Calculated properties

| Crystal | Space group | Method | Result |
|---|---|---|---|
| Li₂Ba₃Si₂ | Pbcm | r2SCAN | electron DOS mass m_de 0.87 m_e; CB effective density of states at 300 K 2.1e+19 per cm³; spacing of the two lowest CBs 0.20 eV; hole effective mass m_p* 0.99 m_e; DOS effective mass m*_DOS (holes) 1.1 m_e; N_v at 300 K 2.9e+19 per cm³ |
| Cu₂Ga₂Te₃Se | C2 | r²SCAN+rVV10 | hydrostatic pressure coefficient of the energy gap 72.1 meV/GPa; theoretical bandgap volume deformation potential α_V -4.40 eV; theoretical direct band gap deformation potential ∂E_g,dir/∂ln V -4.40 eV; bulk modulus 61.0 GPa |
| Cm₂Se₂S | Cmcm | r²SCAN+rVV10 | hole effective mass along [001] 0.20 m_e; m_h* along b 0.95 m_e; hole eff. mass (a direction) 1.0 m_e |
| C₁₂H₁₄Cl₂N₂Pd | P-1 | r²SCAN+rVV10 | energy above the ground-state hull 187 meV per atom; cohesive energy per atom 4.72 eV atom⁻¹; volumetric mass density 1.93 g/cc |
| PbCdOF₂ | Cmcm | r²SCAN+rVV10 | Pb-site V_zz 31.5 ×10²¹ V/m²; lead electric field gradient (EFG) asymmetry parameter 0.40; Cd-site V_zz -18.1 ×10²¹ V/m²; cadmium electric field gradient (EFG) asymmetry parameter 0.44; O-site V_zz 1.72 ×10²¹ V/m²; oxygen electric field gradient (EFG) asymmetry parameter 0.60 |
| YBiNi2O6 | R3 | r²SCAN+U | conduction-band effective mass 0.55 m_e |
| Cu₂Co₃PdSe₈ | R3m | r2SCAN | cell volume per atom 18.3 Å³/atom |
| FeU2Se5 | C2/c | r2SCAN | stiffness coefficient c11 113 GPa; stiffness coefficient c12 49.1 GPa; stiffness coefficient c13 52.1 GPa; stiffness coefficient c22 90.2 GPa; stiffness coefficient c23 64.0 GPa; stiffness coefficient c33 127 GPa |